Al2Ag4La, film with its surfaces parallel to the (100) planes, ca. 10 Å thick, in the ordered crystal's own setting, outermost Ag sites occupied by Li by HSE -> work function 2.8 eV
MoRu2Co (space group P-6m2), (11-20) surface, 8.1 Å film by WC -> work function 4.0 eV
Al2Zn3Pd2 (100) surface (space group C2/m), film 8.7 angstroms in thickness by vdW-DF-cx -> work function 4.1 eV
Zn3Rh4Sb (100) surface (space group I4/mmm), film 4.3 angstroms in thickness by LDA -> work function 4.7 eV
AgTi3Te6 (11-20) surface (space group R-3), film 13.1 angstroms in thickness by GGA-PBEsol -> work function 5.0 eV
TaScN2 (11-20) surface (space group P63/mmc), film 7.6 angstroms in thickness by r²SCAN -> work function 3.6 eV
Al4Pd3Mn (110) surface (space group P4/mmm), film 8.4 angstroms in thickness by HSE (remark: doubtful) -> work function 4.7 eV
NbAsSe5, nanosheet by HSE12s (remark: doubtful: the k-mesh, or the interpolation on it, may be too coarse) -> work function 4.9 eV
TiPd2Zn3 (space group P4mm), (110) surface, 6.7 Å film by GGA-PBEsol -> work function 4.6 eV
Co6ScGe4Si2 (10-11) surface (space group P6/mmm), film 7.4 angstroms in thickness by GGA-PBEsol -> work function 4.9 eV
Ga2Rh2Sr (100) surface (space group P4/nmm), film 4.3 angstroms in thickness by optB88-vdW -> work function 3.3 eV
CrMo4Ta3 (110) surface (space group P4/mmm), film 4.5 angstroms in thickness by r²SCAN -> work function 4.5 eV
CuAu2Ta, film with its surfaces parallel to the (110) planes, ~8 Å thick, outermost Au replaced by Ag by HISS+SOC -> work function 4.1 eV
Hf2NbTe6, neutral Te vacancy (next to 1 Hf and 2 Nb) in a sheet, 27-atom cell by HISS (remark: doubtful: the result may have an error that comes from the set-up or the analysis) -> work function 4.9 eV
WHfO4 (100) surface (space group P4/nmm), film 7.1 angstroms in thickness by r²SCAN (remark: doubtful: the cells may differ in a second way, such as a distortion that only some of them made, so their differences needn't come from the stated change) -> work function 3.5 eV
CuBr2 (space group C2/m), sheet, 2 layers by r2SCAN+rVV10 -> work function 6.2 eV
Ni4LaCaGe2 (11-20) surface (space group P-6m2), film 10.2 angstroms in thickness by LDA -> work function 3.7 eV
Pd3Pt5 (110) surface (space group P4/mmm), film 5.9 angstroms in thickness by r²SCAN -> work function 5.4 eV
La2AuGe (space group Fm-3m), (110) surface, 10.5 Å film by HISS+SOC -> work function 3.0 eV
RuRh2Co (space group P4/mmm), (110) surface, 5.6 Å film by r²SCAN (remark: doubtful) -> work function 4.8 eV
Ti3W (space group Cmcm), (001) surface, 4.4 Å film by GGA-PBEsol -> work function 4.1 eV
TiTe (110) surface (space group Pnma), film 9.7 angstroms in thickness by GGA-PBEsol -> work function 4.1 eV
Zr5Fe4Co (space group P4/mmm), (110) surface, 6.6 Å film by r²SCAN -> work function 4.1 eV
W4VSi3 (101) surface (space group I4/mcm), film 8.6 angstroms in thickness by GGA-PBEsol -> work function 4.6 eV
Ga2Ti2Hf (100) surface (space group P4/mbm), film 7.2 angstroms in thickness by HSE -> work function 4.0 eV
Rh5ScMg4 (110) surface (space group P4/mmm), film 6.6 angstroms in thickness by GGA-PBEsol -> work function 4.4 eV
PtTiSe4, Nb_Ti in a sheet, 1 of 6 replaced by vdW-DF3-opt1 -> work function 4.9 eV
AuFeSb4 (010) surface (space group P21/c), film 12.8 angstroms in thickness by GGA-PBEsol -> work function 4.2 eV
In2Y6C (111) surface (space group Fm-3m), film 5.6 angstroms in thickness by GGA-PBEsol -> work function 3.7 eV
CuNiPdLa2 (110) surface (space group P21/m), film 14.1 angstroms in thickness by HSEsol -> work function 2.8 eV
LaPtAuAl2, (100) film, about 9 Å thick (on the ordered crystal's own axes), with Mg for the outermost Al by HSEsol -> work function 3.7 eV
SrPt2Ge (space group P63/mmc), (10-10) surface, 3.8 Å film by GGA-PBEsol -> work function 4.5 eV